Calculated properties

Si_Ni^0 in orthorhombic TiNiSi in Pnma (24-atom cell) was studied in HSE06, where its DOS within ~0.4 eV of EF equals 0.367 states/eV per atom.
Within MS2, V_P^0 (next to 3 Hf and 6 Os) in HfOsP in P31m (27-atom cell) is found to have a DOS within ~0.4 eV of EF of 0.371 states/eV per atom.
half-Heusler TiIrAs (110) in F-43m (8.3 Å film) was studied in HSE06, where its computed bandgap equals 0.50 eV.
CoPd2Al3 in P4/mmm was studied in TM, where its DOS within ~0.2 eV of EF equals 0.372 states/eV per atom, its spin polarization near the Fermi level equals 8.71 % and its maximum atom-resolved spin moment equals 0.586 μ_B.